First-principles data

With DFT (r2SCAN), we obtain for the (221) face of Ag<sub>4</sub>CdSr (#65) a surface energy of 0.81 J/m².
With DFT (r2SCAN), we obtain for the (110) face of Ag<sub>2</sub>Pd<sub>6</sub>S (#225) a surface energy of 1.26 J/m².
With r²SCAN+rVV10, we obtain for the (201) face of t-zirconia a surface energy of 1.57 J/m². Experimentally, ZrO2 (tetragonal, P42/nmc) has a mean surface energy of 0.9 J/m² (powder, nanostructure, surface enthalpy, nanocrystalline, area from XRD crystallite size, oxide melt solution calorimetry).
With DFT (r2SCAN), we obtain for the (111) face of Al<sub>3</sub>Cr (#221) a surface energy of 1.14 J/m².
Calculations on the (11-20) surface of C40 TiSi2 (P6222) with DFT (r2SCAN) yield a surface energy of 1.86 J/m².
Calculations on the (10-11) face of In<sub>3</sub>S (#166) with r²SCAN+rVV10 yield a surface energy of 0.47 J/m².
Calculations on the (001) face of PtTi<sub>2</sub> (#139) with DFT (r2SCAN) yield a surface energy of 2.18 J/m².
Calculations on the (010) face of Al<sub>3</sub>FeMn<sub>2</sub> (#12) with DFT (r2SCAN) yield a surface energy of 1.81 J/m².
Calculations on the (10-10) face of Hf<sub>5</sub>NiSb<sub>3</sub> (#193) (ISPIN = 1) with DFT (r2SCAN) yield a surface energy of 1.13 J/m².
With r²SCAN+D4, we obtain for the (01-15) face of bismuth arsenide (#160) a surface energy of 0.48 J/m².
With DFT (r2SCAN), we obtain for the (10-1) surface of Zr5NbC6 (C2/m) a surface energy of 1.62 J/m².
Calculations on the (110) surface of Ni5Os2 (C2/c) (no spin) with DFT (r2SCAN) yield a surface energy of 2.74 J/m².
Calculations on the (010) face of Cd<sub>2</sub>HgTe<sub>3</sub> (#9) with r²SCAN+rVV10 yield a surface energy of 0.31 J/m².
Calculations on the (100) surface of Ag2GaAlS4 (I-4) with DFT (r2SCAN) yield a surface energy of 0.80 J/m².
Calculations on the (101) surface of SrZnBi2 (I4/mmm) with DFT (PBEsol) yield a surface energy of 0.50 J/m².
Calculations on the (210) surface of HfWSi (Pnma) with DFT (r2SCAN) yield a surface energy of 2.35 J/m².